## rhombohedral Bi2S2Se (R-3m)
rev-vdW-DF2 results
calculated smallest direct gap: 0.611 eV

## Ti3Pd2PtIn3 (P-62m), +3.6% uniaxial strain along [0001]
HISS results
remark: doubtful
volume: 18.2 Å³ per atom

## tetragonal NpRh2Ge2 (I4/mmm)
LDA results
net magnetic moment: 0.80 μB per atom

## monoclinic NbMoW5 (Cm), -1.5% isotropic strain within the (001) plane
PBEsol+DMFT results
largest lasting moment of a d shell in the paramagnet: 0.000 μB
largest instantaneous moment of a d shell: 1.714 μB
mass enhancement of the quasiparticles: 1.024

## tetragonal Sr3HfTiO7 (I4mm)
SevenNet-0 (machine-learned potential) results
remark: without LO-TO splitting
highest zone-center phonon frequency: 695 cm⁻¹

## Ta5W (P-3m1)
PBEsol results
density of states within about 0.2 eV of the Fermi level: 1.120 states/eV per atom

## tetragonal Sc5Ag4Tl (P4/mmm)
r2SCAN+SOC results
calculated band gap: 0.00 eV

## triclinic WS3 (P-1)
r2SCAN+rVV10 results
remark: doubtful: it includes the strain energy of another functional's geometry
formation energy: -0.50 eV per atom

## Y4Pt4GaSn (P4/mbm)
r²SCAN results
formation energy: -1.18 eV per atom

## tetragonal MgTi2Pt9 (P4/mmm)
SevenNet-l3i5 (machine-learned potential) results
shear modulus (Hill average): 69.78 GPa
Young's modulus (Hill average): 188.6 GPa
elastic constant C11: 289.7 GPa
elastic constant C12: 176.6 GPa
elastic constant C13: 172.3 GPa
elastic constant C33: 282.7 GPa

## rhombohedral AlZn2SbO6 (R3), fixed ScZn2SbO6 cell
TASK results
mean electron effective mass: 0.31 electron masses

## orthorhombic Cr6FeCo5 (Immm)
PBEsol results
volume: 11.0 Å³ per atom

## monoclinic Mo4WAl (C2/m), +1% isotropic strain within the (001) plane
r²SCAN results
volume: 15.7 Å³ per atom

## C10H6O6 (C2/c)
HSE06+D3(BJ) results
calculated band gap: 3.51 eV

## monoclinic Co3Ag4Cu (P2/m)
MS0 results
density of states within about 0.2 eV of the Fermi level: 0.388 states/eV per atom
spin polarisation near the Fermi level: -31.53 %
largest spin moment on one atom: 2.136 μB

## tetragonal CuAlSiTe4 (I-4), -3% isotropic strain within the (001) plane
PET-OMAD-S (machine-learned potential) results
energy relative to the unstrained cell: 6.618 meV/atom
mean in-plane stress, positive in tension: -1.286 GPa